First-principles data

r2SCAN predicts that W at the Sc site in the (111)-oriented Al3Sc/TiN coincidence-lattice interface with N-terminated TiN (one solute atom per 0.87 nm², with TiN strained -3.4% and -3.4% to fit a 1:4 surface-cell match at 0° rotation) (remark: not checked against measurements; an idealized interface, with no sites tried inside the TiN) has a solute segregation energy to the energetically preferred site from a substitutional site in bulk Al3Sc (negative if bound) of -0.37 eV.